[DFT (r2SCAN)] 4H-SiC (P63mc), interstitial H next to interstitial N, 4H polytype, charge +1, Cs symmetry, local vibrational mode: the 2nd highest of 5, a bend or wag of H across its bond to C: harmonic wavenumber = 1535 cm-1, harmonic wavenumber (D in place of the defect's H) = 1154 cm-1, harmonic wavenumber (¹⁵N in place of ¹⁴N at the defect's N) = 1531 cm-1, harmonic wavenumber (¹³C in place of ¹²C at a C 1.09 Å from the defect's H) = 1533 cm-1